Calculated properties

Crystal & Symmetry & Method & Energy of formation [eV/atom] \\
\hline
orthorhombic As4Cd5Na2P2Zn3 & Fmm2 & r2SCAN meta-GGA & -0.21 \\